When MgCuAs (space group I-4c2, No. 120) (temperature: 600, bands: hse06, doping: 21) is calculated with Boltzmann transport at a constant relaxation time (r²SCAN's bands fitted to HSE06's, with spin-orbit coupling), the Seebeck coefficient with 10²¹ holes per cm³ at 600 K from the bands alone is 94 μV/K, the conductivity mass with 10²¹ holes per cm³ at 600 K is 0.51 mₑ, the complexity factor with 10²¹ holes per cm³ at 600 K is 5.9, the peak power factor with holes at 600 K for 10 fs is 57.7 μW/(cm K²), the peak power factor with holes at 600 K for 10 fs along the best axis is 60.8 μW/(cm K²) and the ratio of the best axis's peak power factor with holes at 600 K to the worst axis's at that doping is 1.1. When SrO2 (space group Cmce, No. 64) (temperature: 600, bands: hse06, doping: 21) is calculated with Boltzmann transport at a constant relaxation time (r²SCAN's bands fitted to HSE06's, with spin-orbit coupling), the Seebeck coefficient with 10²¹ holes per cm³ at 600 K from the bands alone is 278 μV/K, the conductivity mass with 10²¹ holes per cm³ at 600 K is 3.09 mₑ, the complexity factor with 10²¹ holes per cm³ at 600 K is 5.1, the peak power factor with holes at 600 K for 10 fs is 70.5 μW/(cm K²), the peak power factor with holes at 600 K for 10 fs along the best axis is 95.8 μW/(cm K²) and the ratio of the best axis's peak power factor with holes at 600 K to the worst axis's at that doping is 2.6. We ran Boltzmann transport at a constant relaxation time (r²SCAN's bands fitted to HSE06's, with spin-orbit coupling) on As2S3 (space group P31, No. 144) (temperature: 600, bands: hse06, doping: 21) and found that its Seebeck coefficient with 10²¹ holes per cm³ at 600 K from the bands alone is 33 μV/K, its conductivity mass with 10²¹ holes per cm³ at 600 K is 1.09 mₑ, its complexity factor with 10²¹ holes per cm³ at 600 K is 0.4, its peak power factor with holes at 600 K for 10 fs is 10.9 μW/(cm K²), its peak power factor with holes at 600 K for 10 fs along the best axis is 19.9 μW/(cm K²) and its ratio of the best axis's peak power factor with holes at 600 K to the worst axis's at that doping is 3.2.